Computed values

GaAl2As3 [P3m1], biaxially strained by +0.8% in the (11-20) plane by DFT (PBEsol) => volume per atom 23.2 Å³/atom
Ba2Al2O5 [C2/m] by DFT-LDA => calculated min. direct gap 3.978 eV